Computed values

KNdO<sub>2</sub> in R-3m, rhombohedral / PBE / magnetic moment per atom 0.75 μB/atom
GeSc2Se2Te2 in Imm2, (100) surface, 14.0 Å film / PET-OMAD-S+D3(BJ) (machine-learned potential) / surface energy γ 0.58 J/m²
AsPtSr in P6<sub>3</sub>/mmc, hexagonal / PBE (remark: doubtful) / density of states N(E) averaged over approximately E<sub>F</sub> ± 0.4 eV 0.552 states/eV per atom
L10 GaMn in P4/mmm, tetragonal, (110) surface plane, 11.3-Å-thick slab / PW91 / density of states N(E) averaged over approximately E<sub>F</sub> ± 0.2 eV 0.604 states/eV per atom / spin polarisation near the Fermi level 4.51 % / largest on-site spin moment 2.697 Bohr magnetons
δ-NW / LDA / density of states N(E) averaged over approximately E<sub>F</sub> ± 0.2 eV 0.509 states/eV per atom / ⟨v<sub>F</sub>⟩ 7.131 10⁵ m/s
Hg<sub>3</sub>S<sub>2</sub>Se<sub>3</sub>TeZn<sub>3</sub> in P31m, trigonal / LDA (remark: doubtful: it includes the strain energy of another functional's geometry) / E<sub>f</sub> -0.39 eV atom⁻¹
HfTi3Si8 in C222 / PBE / E<sub>f</sub> -0.53 eV atom⁻¹
As<sub>4</sub>NiPt in P2<sub>1</sub>/c, monoclinic, P dopant on an As site (P<sub>As</sub>) (next to 1 As, 2 Ni and 1 Pt), site fraction 1/16 / PET-MAD-S 1.6 (machine-learned potential) / ΔE<sub>sub</sub> -0.05 eV
F<sub>2</sub>HK<sub>9</sub>Te<sub>3</sub> in P-3m1, trigonal / PBE / hole effective mass m<sub>h</sub>* harmonically averaged over directions 0.802 m0
MoSi<sub>8</sub>Ti<sub>3</sub> in C2, monoclinic, Hf dopant on a Ti site (Hf<sub>Ti</sub>) (site 2 of 2), site fraction 1/15 / r²SCAN / density of states N(E) averaged over approximately E<sub>F</sub> ± 0.4 eV 0.367 states/eV per atom
Cd<sub>2</sub>Hg<sub>3</sub>S<sub>3</sub>Te<sub>3</sub>Zn in Cm, monoclinic / r²SCAN / volume per atom 29.3 Å³/atom
Al<sub>5</sub>Ni in C2/m, monoclinic, (100) surface plane, 6.7-Å-thick slab / LDA / density of states N(E) averaged over approximately E<sub>F</sub> ± 0.2 eV 0.466 states/eV per atom
rutile-type O<sub>2</sub>Ru, (100) surface plane, 11.2-Å-thick slab / SevenNet-l3i5 (machine-learned potential) / surface energy γ 1.41 J/m²
AlGa<sub>2</sub>In<sub>3</sub>S<sub>3</sub>Se<sub>3</sub> in Cm, monoclinic, 2D sheet, 2L / PET-MAD-S 1.6+D3(BJ) (machine-learned potential) / cleaving energy 0.30 J/m²
CuTiO2 in R-3m, (11-20) surface, 8.7 Å film / PBEsol / density of states N(E) averaged over approximately E<sub>F</sub> ± 0.2 eV 0.515 states/eV per atom
KS<sub>2</sub>Sb in C2/c, monoclinic, neutral S-on-Sb antisite defect (S<sub>Sb</sub>), calculated in a cell of 32 atoms / SCAN / total spin magnetic moment of the cell 1 Bohr magnetons / largest on-site spin moment 0.313 Bohr magnetons
As<sub>7</sub>Ga<sub>7</sub>InSe in P1, triclinic, pair in the close arrangement / LDA (remark: doubtful: it includes the strain energy of another functional's geometry) / E(pair) − E(isolated defects) 0.130 eV
BCV<sub>2</sub> in P4/mmm, tetragonal, (110) surface plane, 6.3-Å-thick slab / CHGNet 0.3.0 (machine-learned potential) / surface energy γ 1.46 J/m²
ordered TaS<sub>0.5</sub>Se<sub>1.5</sub> in P3m1, trigonal, As dopant on a Se site (As<sub>Se</sub>) (site 3 of 3), site fraction 1/12 / r²SCAN+D3(BJ) (remark: doubtful) / c-axis lattice parameter 12.49 Å
C<sub>2</sub>SiTi in P6<sub>3</sub>mc, hexagonal / HSE06 / calculated max. energy gap near E<sub>F</sub> 1.663 eV / calculated E<sub>LUMO</sub> − E<sub>HOMO</sub> 1.663 eV
clinopyroxene MgGeO3 in C2/c, (001) surface, 5.1 Å film / PW91 / IP 6.21 eV
C15 Rh<sub>2</sub>Y / r²SCAN / density of states N(E) averaged over approximately E<sub>F</sub> ± 0.4 eV 0.660 states/eV per atom
NiIn2 in I4/mcm, (101) surface, 4.2 Å film / PBE / surface energy γ 0.71 J/m²
Co<sub>6</sub>Pd in C2/m, monoclinic / LDA (VWN) / magnetic moment per atom 1.47 μB/atom